Computed values

r²SCAN gives an O atom (bonded to 2 Ga; 1.44 Å from the defect) at interstitial H (charge +1; as a hydroxyl; nearest metals Ga at 2.2 Å, Ga at 2.4 Å, Ga at 2.6 Å, Ga at 3.1 Å and Zn at 3.3 Å) in amorphous Ga-Zn oxide (Ga:Zn = 2:1) (remark: such values missed their lab check; a learned potential made the glass) a ¹⁷O quadrupolar coupling constant C_Q of 5.34 MHz and a quadrupolar asymmetry of 0.76. r2SCAN molecular dynamics predicts that the recoil ejection of SiF(OH) from the surface of α-quartz SiO2(0001) with a geminal-silanol density of 9.7 nm⁻², plus 0.7 HF/nm² (centre-of-mass kick of 18.82 eV on SiF(OH) along the outward normal, anchored by 2 Si-O bonds, Si 3.17 Å under the highest atom, 1.44 nm² cell, 0 K, one trajectory, fragment defined as the kicked atoms plus attached ligands, excluding any that came off) (remark: may be off, as the trajectory didn't conserve energy well) has a retarding force on the leaving fragment at 7.22 fs of 8.76 eV/Å, a retarding force on the leaving fragment at 14.74 fs of 9.99 eV/Å, a retarding force on the leaving fragment at 24.45 fs of 9.49 eV/Å, a retarding force on the leaving fragment at 38.94 fs of 5.41 eV/Å, a retarding force on the leaving fragment at 62.89 fs of 2.35 eV/Å and a retarding force on the leaving fragment at 95.36 fs of 0.40 eV/Å. PW6B95-D3(BJ)//ωB97X-D3(BJ) predicts that the product adduct in the gas-phase ligand-exchange reaction of TiHI3 with SiH4 to give TiH2I2 and SiH3I (spin singlet) (remark: not checked against measurements) has a ΔH(298 K) relative to separated reactants of 71.5 kJ mol⁻¹. r2SCAN+rVV10 gives the band of the antisymmetric Ru-O stretch of O bonded to three Ru (2 modes per cell) at the reacting site after the step OMe* → O* + CH3* (earlier: OMe is adsorbed alone) on pristine Ru(0001) slab (cell area 1.0 nm²) (remark: not checked against measurements; the product may have lower forms) an infrared intensity per cell for polarization perpendicular to the surface of 0.0 km/mol. r2SCAN+rVV10 predicts that the reaction AlMe2(OiPr) → AlMe(OiPr)* + Me* (dissociative adsorption) on bare α-Al2O3(0001) (1.37 nm² supercell) (remark: this method missed its lab check on barriers; no saddle was found; the barrier from the intact adsorbed state is unknown) has an E_act, referenced to the start of the path of 0.00 eV. r²SCAN gives the gallium–nitrogen complex (Ga_As–N_As) in zinc-blende GaAs (charge 0, Cs symmetry, local vibrational mode: the 2nd highest of 3) (remark: the ground state's spin is unsure; another spin is lower in r2SCAN) a fraction of the mode's kinetic energy localized on the defect's N atom of 0.94, a kinetic energy fraction of the mode localized on a Ga neighbor at 2.07 Å from the defect N of 0.02 and a tilt of the defect N atom's oscillation direction away from ⟨110⟩ of 2 deg. PBEsol with a finer k-mesh on r2SCAN+rVV10 geometries predicts that a shorted capacitor of wurtzite AlN (0001) between Ru(0001) electrodes (16 cation planes thick, hcp Ru strained to fit the film, abrupt single-domain model) (remark: the same calculation in r2SCAN+rVV10 missed its lab check; sensitive to the k-mesh; includes any change in the interface's bonding) has a ferroelectric modulation of the electron barrier height (polarisation away from minus towards the electrode) of -0.10 eV. r2SCAN-D4//ωB97X-D3(BJ) gives the gas-phase dissociative electron attachment e⁻ + Sc(OH)(OiPr)2 → Sc(OiPr)2 + OH⁻ (remark: not checked against measurements) a thermodynamic threshold (T = 0 K) of 3.64 eV. one-shot HSE06 on r2SCAN+rVV10 orbitals and geometries predicts that a free-standing (001) film of 6 cation layers cut from polar orthorhombic (Pca21) ZrO2 (polar axis c, 1×2 cell, with 2 × (OH⁻ added on the positive face and H⁺ added on the negative face), doped with 2 Y for Zr and 1 O vacancy per 53 Å² cell, dopants in the outermost cation layer at the polarization's negative face) (remark: the same calculation in r2SCAN+rVV10 missed its lab check; includes a lasting rearrangement of the host; the doped film is only metastable with the dopants in the middle; includes a rearrangement of a face with the dopants in the middle) has a segregation energy of Y dopants from mid-film sites (negative if energetically favourable) of -0.185 eV per Y. HSE gives Mn on Zr's site in Pb2ZrTiO6 in R3m a Mn–O nearest-neighbour bond length for charge +3 of 1.81 Å, a Mn off-site displacement, q = +3 of 0.27 Å, a Mn–O nearest-neighbour bond length for charge 0 of 1.83 Å, a Mn off-site displacement, q = 0 of 0.21 Å, a Mn–O nearest-neighbour bond length for charge -1 of 1.89 Å and a Mn off-site displacement, q = -1 of 0.19 Å. G0W0@ωB97X-D3(BJ)//ωB97X-D3(BJ) gives gaseous GeH2(PMe3) (name: dihydrido(trimethylphosphine)germanium) a binding energy of occupied level 1 counted down from the HOMO, degenerate levels counted once of 7.6 eV, a binding energy of occupied level 2 counted down from the HOMO, degenerate levels counted once of 9.9 eV, a binding energy of occupied level 3 counted down from the HOMO, degenerate levels counted once of 10.2 eV, a binding energy of occupied level 4 counted down from the HOMO, degenerate levels counted once of 12.7 eV, a binding energy of occupied level 5 counted down from the HOMO, degenerate levels counted once of 14.4 eV and a binding energy of occupied level 6 counted down from the HOMO, degenerate levels counted once of 14.9 eV. HSE predicts that the phosphorus–silicon complex (P_Si–Si_Hf) in hafnon (HfSiO4) (most stable geometry for each charge state) (remark: the supercell may bias an open shell's anisotropy; not checked against measurements) has a change in defect formation energy at -1.5% volumetric strain under hydrostatic deformation, charge state 0 of -51 meV, a change in defect formation energy at +1.5% volumetric strain under hydrostatic deformation, charge state 0 of 3 meV, an E_form(ε_biax = +2%) − E_form(ε_biax = 0), (001) plane, q = 0 of -73 meV, a change in defect formation energy at -1% strain under uniaxial stress along [100] for charge state 0, most favorable orientation of -91 meV and a change in defect formation energy at +1% strain under uniaxial stress along [100] for charge state 0, most favorable orientation of -43 meV. PBEsol on HSE06 geometries predicts that Bi on Hf's site in monoclinic HfO2 in P21/c (charge 0, spin 1/2, about C1 symmetry, nucleus: O with 2 Hf at 2.03 to 2.11 Å and 1 Bi at 2.13 Å, 2.13 Å from the atom with the most spin) (remark: this charge is never the stable one) has an isotropic ¹⁷O HFCC of -36.3 MHz, an A_dip(¹⁷O) (A∥ = A_iso + 2A_dip) of -15.9 MHz, an eQV_zz/h at the ¹⁷O nucleus of -3.67 MHz and a spin-up minus spin-down electron count in the atom's Voronoi cell of 0.099 electrons. harmonic transition-state theory on r2SCAN+rVV10//rev-vdW-DF2 predicts that the reaction AlH3(N(CH3)3)* → AlH3* + N(CH3)3* on Al/Co-terminated CoAl(110) precovered with 6.6 CO per nm² (surface cell area 0.91 nm²) (remark: the same calculation in rev-vdW-DF2 missed its lab check on clean surfaces' barriers; no saddle, and the path may rise further; the slab's lower magnetic state isn't used; may be too fast, as any rise to the separated fragments isn't counted) has a log10 k_f(200 °C) in s⁻¹ of -1.2, a log10 k_f(300 °C) in s⁻¹ of 1.5, a log10 k_f(400 °C) in s⁻¹ of 3.3 and a log10 of the unblocked reaction probability per gas-surface encounter at 300 °C (no blocking by the layer) of 0.0. r²SCAN predicts that Zn substituting for Ir at the Σ3 (111)[1-10] symmetric tilt grain boundary in IrAl with the CsCl structure (solute concentration at the boundary of 1 atom/0.62 nm²) (remark: not checked against measurements) has a solute binding energy at the most stable site relative to a substitutional site in bulk IrAl, negative if bound of -1.21 eV. rev-vdW-DF2 with HSE06 band edges predicts that a substitutional cerium impurity at the gallium site (Ce_Ga) in α-Ga2O3 in R-3c (chemical potentials referenced to the elemental phases) (remark: not checked against measurements) has a defect formation energy with E_F halfway between the VBM and CBM of -2.84 eV and an equilibrium charge state for a mid-gap Fermi level of 1 e. HISS + transition-state theory with r2SCAN prefactors predicts that H interstitial in amorphous In-Ga-Zn-O (In:Ga:Zn = 2:2:1) (168-atom supercell, sample 4) (remark: a learned potential made the glass; the activation energy is too high, to judge by measurements) has a log₁₀ D_q (cm² s⁻¹), q = +1, at 100 °C of -19.5, a log₁₀ D_q (cm² s⁻¹), q = +1, at 200 °C of -15.8 and a log₁₀ D_q (cm² s⁻¹), q = +1, at 300 °C of -13.3. r²SCAN predicts that an O atom (bonded to 3 In at 2.08 to 2.17 Å) in amorphous In-Zn oxide (In:Zn = 2:1) (defect-free, quenched sample 7) (remark: such values missed their lab check; a learned potential made the glass) has a ¹⁷O quadrupolar coupling constant C_Q of 5.55 MHz and a quadrupolar asymmetry of 0.52. GGA-PBEsol gives Mg/Zr co-substituted wurtzite AlN with cation-site fractions of 16.7% Mg and 16.7% Zr ((0001) layer under equibiaxial strain of -3%, one Al32Mg8Zr8N48 special quasi-random cell, domain-wall-free polarity inversion through the h-BN-like layered structure) (remark: the same calculation in r2SCAN+rVV10 missed its lab check; real films switch at far lower fields) an intrinsic coercive field from max. dE/dP along the path, forward switching of 34.2 MV/cm and a backward intrinsic coercive field (maximum-slope estimate from the switching path) of 33.6 MV/cm. r2SCAN+rVV10 gives the band of the C-O stretch of CO bonded to Mo (the 2nd highest in wavenumber of 3 such; one mode per cell) at the reacting site after the step Mo(CO)6 → Mo(CO)5* + CO* on pristine W(110) slab (cell area 1.1 nm²) (remark: the product may have lower forms) a d_avg of the bonds involved in the stretching mode of 1.142 Å and an interatomic force constant along the bond axis, from the Cartesian Hessian of 105.0 eV/Å². DD-r2SCAN predicts that a substitutional antimony impurity at the indium site (Sb_In) in ZB InP (μ_tot(q = +1) = 1 μB, μ_tot(q = 0) = 0 μB) (remark: such values missed their lab check) has an energy released on relaxing charge state +1 from the equilibrium geometry of charge state 0 to its own of 0.19 eV, a Huang-Rhys parameter for charge state +1, from the relaxed geometry of charge state 0 of 8.7, an effective phonon energy at charge +1, +1/0 configuration coordinate of 20 meV, an energy released on relaxing charge state 0 from the equilibrium geometry of charge state +1 to its own of 0.19 eV, a Huang-Rhys parameter for charge state 0, from the relaxed geometry of charge state +1 of 8.7 and an effective phonon energy at charge 0, +1/0 configuration coordinate of 20 meV. harmonic transition-state theory on RPBE//rev-vdW-DF2 predicts that the reaction SiH3Cl* → SiH3* + Cl* on Si-terminated CoSi2(111) precovered with 3.4 acac per nm² (1.49 nm² cell, acac: acetylacetonate) (remark: the layer has a lower arrangement that the search missed; the surface itself rearranges; the layer rearranges into a higher form than its reference, and a lower one may exist; only an estimate, as no saddle converged; the reactant is unbound in this method, so this means little) has a log10 k_f(200 °C) in s⁻¹ of -5.7, a log10 k_f(300 °C) in s⁻¹ of -2.8 and a log10 k_f(400 °C) in s⁻¹ of -0.8. RPBE//r2SCAN+rVV10 gives the reaction In* + F* + Hdmae(g) → In(dmae)* + HF(g) (dmae = 2-dimethylaminoethoxide) at a top In atom (originally bonded to 6 F) on InF3 (01-12) (1.17 nm² surface cell) (remark: not checked against measurements) a ΔE_rxn for the ligand-uptake step of 0.18 eV. GGA-PBEsol predicts that RP-phase Sr5Ti4O13 with 4 Ba_Sr per 2 f.u. (lowest arrangement found, stress-free, space group Fmm2, the ideal Ruddlesden-Popper cell's axes a ≤ b, single domain at 0 K and fixed strain) (remark: the same calculation in r2SCAN+rVV10 missed its lab check; functionals disagree on how polar it is; seems to include a switch that may be irreversible; the cell is polar, so this may be a frozen ferroelectric's response) has a dielectric constant along b between fields of ±1 MV/cm of 219, an induced polarisation along the b axis at 1 MV/cm, in the stiffer sense of 8.91 μC/cm2, an energy-storage density W at E = 1 MV/cm (E ∥ b, stiffer polarity) of 3.72 J/cm³, a b-axis polarization induced by a 1 MV/cm field of the softer polarity of 29.72 μC/cm2 and an energy-storage density W at E = 1 MV/cm (E ∥ b, softer polarity) of 3.94 J/cm³. r2SCAN on r2SCAN+rVV10 geometries gives a free-standing (011) slab of polar orthorhombic (Pca21) Hf0.5Zr0.5O2 with 8 cation layers ([001] polar axis, Hf and Zr on alternating atomic planes, pristine surfaces) (remark: not checked against measurements; it may have no barrier to the lower form; only metastable) an electron potential energy in vacuum outside the positive polar surface minus that outside the negative one of -1.74 eV. transition-state theory on r2SCAN+rVV10 predicts that a single silver adatom on a bare ZrN(100) surface (remark: this method missed its lab check on barriers; the program warned about an electronic state; only a scale, as the barrier is under 3 kT) has a single-path hopping rate in the most favorable direction at 100 °C of 1.1e+11 s⁻¹, a single-path hopping rate in the most favorable direction at 250 °C of 2.4e+11 s⁻¹ and a single-path hopping rate in the most favorable direction at 400 °C of 3.6e+11 s⁻¹. TASK gives interstitial H near the Al2O3/Ge(001) interface (upper (001) Ge/Al2O3 face, interface 1, 3.9 Å into Ge, bonded to 2 Ge (charge +1) or 1 Ge (charge -1)) (remark: one site in one model; a metastable level in HSE06; the same calculation in HSE06 missed its lab check) a +1/0 CTL with respect to the VBM of Ge of 0.31 eV and a 0/-1 CTL with respect to the VBM of Ge of 0.35 eV. HSE06 ΔSCF on r2SCAN+rVV10 geometries predicts that a C atom (in C12H10Co2O6; bonded to H, 2 C and 2 Co) of reacted dicobalt hexacarbonyl tert-butylacetylene (rearranged) on pristine AlN (10-10) facet (coverage = 0.59/nm2) (remark: its lab check passed, but had no case like this; other products may be lower; less sure, as electrons probably drifted into a level that the hole pulls down) has a C 1s core ionization energy (relative to the vacuum level of the surface with no adsorbate, calibrated using one experimental peak) of 290.38 eV. RPBE predicts that diffusion of the pair of substitutional W and a vacancy on Al sites along the Σ5 (310)[001] symmetric tilt grain boundary in CsCl-type RhAl (remark: not checked against measurements; not relaxed in its magnetic state) has a point-defect segregation energy from bulk RhAl (negative if exothermic) of -1.09 eV. LAK on r2SCAN geometries predicts that an O atom (bonded to 1 In and 3 Zn; 3.64 Å from the defect) at an O vacancy holding one H (charge +1; as H on metal; the missing O was bonded to 2 Ga and 1 Zn; nearest metals Ga at 1.7 Å, Zn at 2.1 Å, Ga at 2.8 Å, Zn at 2.9 Å and In at 3.4 Å) in amorphous In-Ga-Zn oxide (In:Ga:Zn = 2:1:2) (remark: such values missed their lab check; a learned potential made the glass; includes a lasting rearrangement of the glass) has a ¹⁷O quadrupolar coupling constant C_Q of 2.13 MHz. HSE06 ΔSCF on r2SCAN geometries predicts that the nitrogen–vacancy complex (N_P–V_Ga) in cubic GaP (charge -3, atom: Ga with 1 N at 1.91 Å and 3 P at 2.42 Å, 1.9 Å from the defect) (remark: such values missed their lab check, which had only other elements; one k-point can split like atoms by about 0.3 eV) has a ΔE_B(Ga 2p) relative to the perfect crystal of -0.89 eV. PBE0-D3(BJ)//ωB97X-D3(BJ) predicts that the gas-phase protolysis BBr2NH2 + NH3 → BBr(NH2)2 + HBr (remark: the same calculation in ωB97M-V missed its lab check on activation energies) has a ΔH‡(298 K) relative to separated reactants on the singlet surface of 2.5 kJ mol⁻¹.